Simulation summary

According to hybrid DFT (HSE06), the CsCl-type CaPd (110) surface (space group Pm-3m) (12.3 Å film) has a calculated energy gap of 0.00 eV.
According to DFT (r2SCAN), Na2LiRhH6 (space group Fm-3m) has a calculated energy gap of 3.47 eV.
At the SCAN+rVV10 level, In3SbTe2 (space group Immm) shows a calculated energy gap of 0.00 eV.
According to hybrid DFT (HSE06), the (110) surface of ScNiCu (space group I4mm) (6.8 Å film) has a calculated energy gap of 0.00 eV.
According to DFT (r2SCAN), a film with its surfaces parallel to the (100) planes of Cs2MoOF5 (about 10 Å thick ({110} on the underlying cubic axes), with Cl for the outermost F) has a calculated energy gap of 1.49 eV.
At the QSGW level, K2PbSn2Se4 (space group C2/m) shows a calculated energy gap of 1.58 eV.
At the HSE12 level, the In5N4P (11-20) surface (space group R3m) (7.2 Å film) shows a calculated energy gap of 1.16 eV.
According to WC, the Au4Ag5In (100) surface (space group C2/m) (21.7 Å film) has a calculated energy gap of 0.00 eV.
According to DFT-PBEsol, ZnSe (space group R3m) has a calculated energy gap of 1.26 eV. In the lab, ZnSe (F-43m) shows a band gap of 2.58 eV (298 K, direct).
According to r²SCAN+SOC, the Ca3Y (101) surface (space group P4/nmm) (11.1 Å film) has a calculated energy gap of 0.00 eV.
At the HISS level, the MoCoGe4 (010) surface (space group Pmc21) (16.1 Å film) shows a calculated energy gap of 0.00 eV.
According to hybrid DFT (HSE06), the BaMg2Bi2 (101) surface (space group I4/mmm) (17.6 Å film) has a calculated energy gap of 0.94 eV.
At the hybrid DFT (HSE06) level, a film with its surfaces parallel to the (11-20) planes of Ca2AgAuAs2 (about 9 Å thick, with Cu for the outermost Ag) shows a calculated energy gap of 1.13 eV.
According to hybrid DFT (HSE06), TaNbSnO6 (space group Cm) (remark: doubtful: two programs disagree under PBEsol) has a calculated energy gap of 3.25 eV.
According to r²SCAN+SOC, Mg2Rh2Si (space group P4/mbm) has a calculated energy gap of 0.00 eV.
At the hybrid DFT (HSE06) level, LaRh2Si2N (space group I4/mmm) shows a calculated energy gap of 0.00 eV.
At the MS-B86bl level, the (001) surface of K4InBr5 (space group I4/m) (13.1 Å film) shows a calculated energy gap of 3.76 eV.
At the r²SCAN+D4 level, Ag2InGaSe2Te2 (space group C2) shows a calculated energy gap of 0.66 eV.
According to hybrid DFT (HSE06), HfZr3CN3 (space group P4mm) has a calculated energy gap of 0.00 eV.
According to HSEsol, a film with its surfaces parallel to the (100) planes of Au6AgIn2 (about 9 Å thick, with Sn for the outermost In) has a calculated energy gap of 0.00 eV.
According to HSE06+D3(BJ), SnPt3S4Se4 (space group Cm) has a calculated energy gap of 0.72 eV.
At the HSE12s level, the Pt2CuIn (100) surface (space group I4/mmm) (8.1 Å film) shows a calculated energy gap of 0.00 eV.
At the hybrid DFT (HSE06) level, Li5RuO4 (space group C2/m) shows a calculated energy gap of 2.73 eV.
According to hybrid DFT (HSE06), the Sc5RuAu4 (110) surface (space group P4/mmm) (9.3 Å film) has a calculated energy gap of 0.00 eV.